| Formula | Space group | System | Functional | Remark | Result |
|---|---|---|---|---|---|
| single Ta atom on free-standing monolayer 1H-WSe2 with a V_WSe3 vacancy complex (one W and three neighbouring Se, cut from the upper face) | - | - | r2SCAN+rVV10 | this method missed its lab check | −ΔE_ads at the most stable site, relative to the free atom 9.51 eV; saddle-point energy for permeation relative to the free atom -8.95 eV; relative energy of the deepest site (zero: Ta atom in its bulk) -1.21 eV; energy change on moving one Ta atom from the bulk to the transition state for crossing the sheet -0.65 eV; relative energy of the deepest site (zero: adatom on pristine sheet) -7.53 eV; transition-state energy of through-layer migration, adatom on the pristine layer as reference -6.96 eV |
| clean (111) surface of copper | - | tetrakis(dimethylamido)hafnium adsorbed on a full inhibitor layer of iodoethane (bound by EtI → C2H5* + I*; 2.7 per nm²), less one molecule per cell,, A = 1.48 nm² per cell | transition-state theory on r2SCAN+rVV10 | not checked against measurements; with estimated vibrations | Ea(molecular desorption, 250 °C) in the Arrhenius rate law 0.98 eV; log10 of the prefactor of molecular desorption in s⁻¹ at 250 °C 19.1; log10(k_des/s⁻¹) for molecular desorption at 150 °C 7.3; log10(k_des/s⁻¹) for molecular desorption at 250 °C 9.6; log10(k_des/s⁻¹) for molecular desorption at 350 °C 11.1 |
| bare monoclinic HfO2(-111) | - | surface Hf atom (bonded to 6 O, and to N of the adsorbate; 1.1 Å below the adsorbate-free surface's top heavy atom) beside intact adsorbed SiMe2(NMe2)2, coverage 0.76 per nm² | PBEsol ΔSCF on r2SCAN+rVV10 geometries | its lab check passed, but had no case like this; its calibration, in a metal, may not carry over; at best metastable, as a reacted form is lower; less sure for a transition metal in a compound | Hf 4f7/2 BE (vs. E_vac of the adsorbate-free surface, one-point calibration to experiment) 21.41 eV |
| a-In-Ga-O (cation ratio In:Ga = 2:1) | - | In atom (bonded to 6 O; 2.78 Å from the defect) at interstitial H (charge -1; as a hydroxyl; nearest metals In at 2.4 Å, In at 2.6 Å, In at 2.7 Å, In at 2.8 Å and Ga at 3.1 Å) | r2SCAN meta-GGA | such values missed their lab check, which had only other elements; a learned potential made the glass; metals trap two of the electrons, and in HSE06 such forms are almost never as stable as charge +1 | C_Q(¹¹⁵In) 229 MHz; electric field gradient asymmetry parameter 0.41 |
| α-Al2O3 | - | palladium interstitial migration, path: the lowest for long-range travel within one plane, charge 0 | r2SCAN meta-GGA | not checked against measurements | Em 1.60 eV; migration volume (positive if pressure raises the barrier) 4.5 Å³; ∂Em/∂ε_biax in the (001) plane, tensile strain positive -8 meV/%; lower limit over orientations of the slope of hopping barrier versus tensile strain, uniaxial loading along [100] -65 meV/%; largest (most positive) strain coefficient of the migration energy among orientations, under uniaxial tension along [100] 36 meV/% |
| Cl/Si(110) | - | reaction GeH4(g) + Cl* → GeH3* + HCl(g) (exchange with a surface group; the two bonds swap partners) at a surface Si atom, A = 1.25 nm² per surface cell | r2SCAN+rVV10 | not checked against measurements; includes the strain of a crowded layer | reactant adsorption energy (negative if bound) -0.16 eV; energy change on going from the separated reactants to the separated products 0.55 eV; energy of the adsorbed products relative to the separated reactants, before desorption 2.90 eV |
| the gas-phase dissociative electron attachment e⁻ + Sc(NH2)2 → Sc(NH2) + NH2⁻ | - | - | ωB97M-V//ωB97X-D3(BJ) | not checked against measurements | thermochemical threshold at 0 K 3.12 eV |
| deprotonation of [TiO(C3H2O4)(H2O)3] to [Ti(C3H2O4)(OH)3(H2O)]⁻ and H⁺ in aqueous solution | - | ligand, in any protonation state: malonate | PBE0-D3(BJ)/SMD//B3LYP-D4 with 12 explicit outer waters | the same calculation in ωB97M-V/SMD missed its lab check; the method's mean absolute error on like measurements is 2.2 log units | dissociation constant (pKa, 25 °C) 2.5 |
| dried a-SiO2 with strained, exposed Si atoms and 1.4 free OH groups per nm² | - | F atom (bonded to Si of the surface) of reacted XeF2 (split into FXe (on O) and F (on Si)), surface concentration Γ = 0.69 nm⁻² | r2SCAN+rVV10 | one small patch, and a learned potential made the glass; the surface is metastable, as it has a lower form; other products may be lower | r(F_ads–Si_surf) 1.58 Å; perpendicular height above the outermost heavy atom of the adsorbate-free substrate -0.1 Å |
| reaction SiHFBr2(g) + e⁻ → SiHFBr(g) + Br⁻(g) | - | - | PBE0-D3(BJ)//ωB97X-D3(BJ) | not checked against measurements | thermochemical threshold at 0 K 0.72 eV |
| bixbyite In2O3 | Ia-3 | oxygen-oxygen pair (O_i–O_i), charge state 0, C1 symmetry | PBEsol at r2SCAN's lattice | - | smallest bond length r(O–O) in the defect center 1.476 Å; bond length O-O (the 2nd shortest at the defect) 1.480 Å |
| Si adatom on TiSi2(010) (C49 phase, Si-terminated) | - | unreconstructed, termination with the lowest surface energy | r2SCAN meta-GGA | this method missed its lab check on pure metals' adatoms; this ideal face wouldn't be stable in equilibrium | migration barrier along [100] 0.69 eV; migration barrier along [100] relative to the lowest metastable state on the path 0.20 eV; migration energy barrier transverse to [100] 0.77 eV; diffusion barrier across [100] measured from the lowest-energy metastable state on the pathway 0.20 eV |